## Cd2ZnTe3 [Imm2]
SCAN+rVV10 results
calculated band gap: 1.11 eV